ordered Mg0.5Cd0.25Zn0.25O (Pm, monoclinic), neutral V_{O} (site 6 of 8), cell size N_atoms = 64 by RS-DDH → calculated max. energy gap near E_F 2.709 eV, calculated gap between the highest occupied and lowest unoccupied levels 2.709 eV
Sm2Ti2O5S2 (I4/mmm, tetragonal), (101) slab, film thickness 7.5 Å by GGA-PBEsol → E_vac − E_F 4.68 eV
Sr2Rh (Fm-3m, cubic) by GGA-PBEsol → formation energy from the elements -0.06 eV per atom
TiVMoCo (P4mm) by MACE-MPA-0 (machine-learned potential) → elastic constant C44 43.34 GPa, Poisson's ratio (Hill) 0.371, isotropic aggregate V_P 6.080 km/s, isotropic aggregate V_S 2.749 km/s, Debye temperature Θ_D from the average sound velocity 383.6 K